Computed values

Within DFT (r2SCAN), SrPd3Be2 (P6/mmm) is found to have a unscreened plasma energy of free electrons of 5.35 eV, a least unscreened plasma energy over polarisations of 3.82 eV, a lowest plasmon of 12.27 eV, a plasmonic quality −ε1/ε2 at 633 nm of 0.35, a sunlight absorbed by an opaque piece of 36 % and a daylight through a 10 nm film of 25 %.

YMg2Zn (F-43m) was studied in DFT (r2SCAN), where its unscreened plasma energy of free electrons equals 4.97 eV, its lowest plasmon equals 11.87 eV, its interband onset equals 0.40 eV, its plasmonic quality −ε1/ε2 at 633 nm equals 0.01, its sunlight absorbed by an opaque piece equals 43 % and its daylight through a 10 nm film equals 23 %.